Compound, Space group, System, Method, Remark, Lattice thermal conductivity at 300 K for a defect concentration of 1 × 10¹⁷ cm⁻³ [W/(m K)], Phonon thermal conductivity at 300 K and a defect density of 1 × 10¹⁸ cm⁻³ [W/(m K)], Phonon contribution to the thermal conductivity at 300 K with 1 × 10¹⁹ defects per cm³ [W/(m K)], κ_L at 300 K with 1 × 10²⁰ defects/cm³ [W/(m K)]
4H-SiC, P63mc, "Ge on C's site, 4H polytype, hexagonal (h) C site, charge +1, 1 unpaired electron, no free-carrier scattering, averaged over directions", HSE06 (partly with r2SCAN force constants) + T-matrix and Boltzmann transport, "the same calculation in r2SCAN missed its lab check on dopants that give free carriers; the defect's scattering is probably a little low; leaves out scattering by the defect's spin or reorientation; rough, as its electronic state depends on the k-points; the force constants are rough", 466, 427, 306, 144